Simulation summary

[r2SCAN+rVV10] ferroelectric Pca2_1 Hf0.5Zr0.5O2(001) film sandwiched between W(111) electrodes under short-circuit conditions, 8 cation planes thick, ordered alloy, bcc W strained to fit the film, abrupt single-domain model, polarization counted from cubic fluorite, at the interface that the polarization points away from (remark: not checked against measurements; the electrode is strained by up to 6.7%): number of contacts per unit area between film Zr and electrode W atoms = 8.8 per nm², shortest Zr(film)–W(electrode) distance = 3.46 Å, mean contact distance between the film's zirconium and the electrode's tungsten atoms = 3.69 Å